Simulation summary

- electron-impact ion-pair formation from gas-phase Al(SH) giving Al⁺ + SH⁻: ωB97M-V//ωB97X-D3(BJ) (remark: not checked against measurements) thermodynamic energy threshold E_thr at 0 K 7.37 eV
- Cr–Y pair (neutral atoms, isolated), energies in the center-of-mass system, collision at zero impact parameter, lowest state found: scalar-relativistic Hartree-Fock (remark: not checked against measurements) classical turning point at 3 eV 2.091 Å, classical turning point at 10 eV 1.643 Å, classical turning point at 30 eV 1.330 Å, classical turning point at 100 eV 1.038 Å, classical turning point at 300 eV 0.808 Å, classical turning point at 1000 eV 0.579 Å
- decomposition of surface-bound SiF3N(CH3)2 to surface-bound N(CH3)2 and SiF3 on silicon-terminated NiSi2(111): rev-vdW-DF2 (remark: this method missed its lab check) activation energy (E_a) relative to the adsorbed reactant state 0.67 eV, TS energy vs. gas-phase reactant 0.18 eV
- interstitial Ru impurity in hydrogenated silicon nitride dielectric (amorphous SiN:H, [H] = 20 at.%), q = -1, E_F = E_g/2 above the VBM, average of the lowest-energy sites of all cells: PBEsol on r²SCAN geometries (remark: not checked against measurements; the glass is a bond-switching model; the glass settled further in some cells; this method may prefer other sites) solution energy with bulk ruthenium as the reference state 2.40 eV, E_sol vs. isolated Ru atom -5.37 eV
- Al(NMe2)3 adsorbed on bare RuAl(110), adsorbed as the whole molecule, 1.00 per square nanometre: r²SCAN+rVV10 maximum adsorption-induced C–N bond length change 0.024 Å
- a-GaZnO (Ga:Zn = 1:1), O atom (neighbours Ga at 1.84 Å (which has 4 O), Zn at 1.92 Å (4 O), Zn at 2.10 Å (4 O), Zn at 2.21 Å (4 O); 2.52 Å from the defect) at interstitial H (charge -1; as H on metal; nearest metals Zn at 1.7 Å, Zn at 1.8 Å, Ga at 2.5 Å, Zn at 3.1 Å and Ga at 3.3 Å): r²SCAN (remark: not checked against measurements; a learned potential made the glass; usually not the lowest form at this charge; without the cell's charged background, about 0.2 eV higher per unit of positive charge; with the core hole its sign may differ) ΔE_B(O 1s, initial state) with respect to the pristine-film O average -0.41 eV, O 1s binding energy shift without final-state effects, relative to the same atom in the absence of the defect -0.69 eV
- freestanding (101)-oriented HfO2 thin film 8 cation layers thick, cut from the ferroelectric orthorhombic Pca2_1 phase, c-axis polarization, per 36 Å² cell: 2 extra OH⁻ on the positive side, 2 extra H⁺ on the negative side: r²SCAN+rVV10 (remark: not checked against measurements) cation interlayer distance d_7,8, counted from the positive polar face 1.689 Å
- hexagonal Re (P63/mmc), nickel diffusing by the vacancy mechanism, replacing rhenium, with a rhenium-site vacancy as its partner: optB86b-vdW on r²SCAN geometries (remark: the same calculation in r2SCAN missed its lab check on differences between solutes) E_a for diffusion, equilibrium c_v 5.10 eV, activation energy for diffusion with a frozen-in vacancy concentration 1.76 eV
- the aqueous equilibrium [Al(HO2)2(H2O)4]⁺ + HO2⁻ ⇌ [Al(HO2)3(H2O)3] + H2O, ligand, in any protonation state: peroxide: r²SCAN-D4/SMD//B3LYP-D4 with 12 explicit outer waters (remark: the same calculation in ωB97M-V/SMD missed its lab check; the method's mean absolute error on like measurements is 1.9 log units) log10 of the complex formation constant at 25 °C 3.1
- cubic TiN (Fm-3m), freestanding 1.48-nm-thick (100)-oriented thin film, thickness of 7 atomic planes: r²SCAN optimized spacing between layers 1 and 2, counted from the top surface 2.092 Å, optimized spacing between layers 2 and 3, counted from the top surface 2.121 Å, optimized spacing between layers 3 and 4, counted from the top surface 2.121 Å
- clean Mo(110), surface Mo atom (bonded to 10 Mo, and to O of the adsorbate; level with the adsorbate-free surface's top heavy atom) beside intact adsorbed MoO2Cl2, at a coverage of 0.89/nm²: r²SCAN on r²SCAN+rVV10 geometries (remark: partly dissociated, with a bond stretched by over 18%; at best metastable, as a reacted form is lower) Bader effective charge of molybdenum in the ground state 0.26 e, Bader charge of Mo with the core hole (hole charge included) -0.18 e
- bare Pt(111), one impact of a neutral 4 eV Xe atom, incident at 45° from the normal, on a line that passes 1.59 Å from Pt at the top and 1.69 Å from Pt at the top, slab at 0 K, depths below the host's highest atom, negative above it: r²SCAN molecular dynamics (remark: one trajectory, not a mean) E_k(slab) after 143.3 fs 0.32 eV, E_k(slab) after 173.3 fs 0.75 eV, E_k(slab) after 245.3 fs 0.55 eV, E_k(slab) after 281.3 fs 0.45 eV, E_k(slab) after 317.3 fs 0.62 eV, E_k(slab) after 389.3 fs 0.96 eV
- clean W(110), reaction HfCp(NMe2)3 → C11H22HfN3* + H* (by C-H scission; HfCp(NMe2)3 = (cyclopentadienyl)tris(dimethylamido)hafnium) at a full inhibitor layer of 1,3-dimethylimidazol-2-ylidene (bound by IMe → C5H7N2* + ½ H2; 3.4 per nm²), 1.48 nm² of surface per supercell: optB88-vdW//r²SCAN+rVV10 (remark: not checked against measurements; a product has no bond to the surface, and might desorb) E(adsorbed products) − E(separated reactants) -0.06 eV
- amorphous SiO2 with 4.1 OH per nm², RuO4 adsorbed on a full inhibitor layer of methanesulfonic acid (bound by MeSO3H + OH* → CH3SO3* + H2O; 3.4 per nm²), 1.45 nm² cell, gas at 10 Pa: transition-state theory on r²SCAN+rVV10 (remark: not checked against measurements; one patch of a glass that a learned potential made; the slab has a lower form; with estimated vibrations) lg θ_eq for molecular adsorption at 250 °C, with no reactions considered -6.9
- amorphous 1:3:2 indium-gallium-zinc oxide, O atom (bonded to 3 Ga at 1.88 to 1.90 Å), melt-quench model no. 1, without defects: r²SCAN (remark: such values missed their lab check; a learned potential made the glass) ¹⁷O NMR quadrupolar coupling parameter C_Q 6.46 MHz, quadrupolar asymmetry parameter η_Q 0.55
- amorphous Si3N4 surface with 4.3 NH2 nm⁻² and 4.3 NH nm⁻², reaction N-H* + MoCl5 → N-MoCl4* + HCl, 1.16 nm² of surface per supercell: optB88-vdW//r²SCAN+rVV10 (remark: r2SCAN+rVV10 missed its lab check on barriers; includes a surface proton's move; its edge-sharing tetrahedra may be unusually reactive; one patch of a glass that a learned potential made; the slab has a lower form) energy barrier with respect to the adsorbed state 1.45 eV
- TiSi2 (Fddd), Sb on Ti's site, with a the shortest axis and c the longest: RPBE + defect scattering theory (remark: not checked against measurements) Δρ_0,avg/c in the dilute limit 36.8 μΩ cm per at.%
- the gas-phase dissociative ionization e⁻ + AsOCl → AsCl⁺ + O + 2 e⁻: r²SCAN-D4//ωB97X-D3(BJ) (remark: not checked against measurements) thermodynamic energy threshold E_thr at 0 K 14.26 eV
- cubic CoSi2 (Fm-3m), (111) surface, outer planes as cut: Co/Si/Si/Co at depths of 0.0/0.8/2.3/3.1 Å: optB88-vdW//rev-vdW-DF2 (remark: not checked against measurements) workfunction 4.5 eV [expt.: CoSi2 (Fm-3m): work function = 4.62 eV (polycrystal)]
- atomic H adsorbate on the Ru(0001) slab, H at its most stable site, 1.7 atoms/nm²: rev-vdW-DF2 (remark: this method missed its lab check on pure metals) chemisorption energy of hydrogen (reference: 0.5 H2 gas, exothermic negative) -0.61 eV
- interstitial H in amorphous In-Ga-Zn-O with an In:Ga:Zn atomic ratio of 3:2:1, mean over 4 sites with 1 In + 1 Ga around the site, Fermi level at the conduction band minimum, against ½H2: HSE06 (remark: a learned potential made the glass; not checked against measurements) defect formation energy ΔE_f(q = -1) with q = -1 limited to hydride geometries 1.18 eV
- gaseous Rh(hfac)(cod), name: (1,5-cyclooctadiene)(hexafluoroacetylacetonato)rhodium: r²SCAN-D4//ωB97X-D3(BJ) (remark: not checked against measurements) vertical ionization potential 7.63 eV, AIE 7.49 eV, vertical electron affinity 1.08 eV, adiabatic electron affinity 1.61 eV, vertical electron detachment energy of the anion 1.82 eV
- hexagonal ZnO (P63mc), substitutional Cu on the Zn site at the (10-10) IDB*, q = -1: HSE06 on r²SCAN geometries (remark: not checked against measurements; the charge may not stay on the guest) segregation energy at the site closest to the fault plane (negative = bound) -0.335 eV
- clean Cu(111), reaction C4H9S* + H2O → BuSH + OH* at a full inhibitor layer of butanethiol (bound by BuSH → C4H9S* + ½ H2; 6.1 per nm²), cell footprint 1.48 nm², gas pressure set to 10 Pa: transition-state theory on optB88-vdW//r²SCAN+rVV10 (remark: r2SCAN+rVV10 missed its lab check on layers' densities and losses; a higher saddle may lie on the way) log10 of the rate constant of the reverse reaction in s⁻¹ at 250 °C 12.4, log10 γ (γ = reaction probability per collision) at 250 °C -13.8